First-principles data

CoNiSi2(001) [P21, monoclinic], thickness t = 4.4 Å; r2SCAN; electron work function 4.78 eV
HfFe4Al [F-43m, cubic], neutral Va_{Hf} center, periodic cell with 24 atoms; PBEsol+DMFT; largest lasting magnetic moment of any d shell in the paramagnetic regime 1.106 Bohr magnetons; largest instantaneous d-electron local moment 2.039 Bohr magnetons